First-principles data

| formula | symmetry | method | result |
|---|---|---|---|
| monoclinic Bi₃La₆Sb₂Se | C2/m, No. 12 | r²SCAN+rVV10 | elastic constant (C46) -9.2 GPa |
| monoclinic UK₂TeO₇ | P2₁/c, No. 14 | DFT-r2SCAN | elastic constant (C44) 37.4 GPa; elastic constant (C55) 13.6 GPa; elastic constant (C66) 45.4 GPa; elastic constant (C15) 4.0 GPa; elastic constant (C25) 22.3 GPa; elastic constant (C35) 25.0 GPa |
| monoclinic MoInO₄ | C2/c, No. 15 | r²SCAN+U | elastic constant (C44) 46.0 GPa; elastic constant (C55) 99.1 GPa; elastic constant (C66) 48.4 GPa; elastic constant (C15) -20.5 GPa; elastic constant (C25) -15.6 GPa; elastic constant (C35) -5.9 GPa |
| monoclinic Ga₂In₅Mg₅ | C2/m, No. 12 | DFT-r2SCAN | elastic constant (C46) 1.0 GPa |